Calculated properties

HSE06 gives KInAs4 (space group Fdd2) a calculated smallest valence-to-conduction band separation at the same k-point of 1.27 eV. r2SCAN+rVV10 predicts that KAcO2 (space group P21/c) has a net magnetization of 0.00 μB/atom. r2SCAN predicts that Sc4TiP5 (space group P63/mmc) (remark: the magnetic order is undecided) has a net magnetization of 0.04 μB/atom. r2SCAN predicts that Bi2O2(TeO3) (space group P1) has a clamped-ion dielectric permittivity ε(∞) of 5.23.